r2SCAN+D3(BJ)+SOC predicts that PtNbS2Se2 (Pm) has a calculated energy band gap of 0.00 eV.
HSE06 predicts that the (110) face of AgRhTi4 (P4/mmm) (t_film = 4.2 Å) has a calculated energy band gap of 0.00 eV.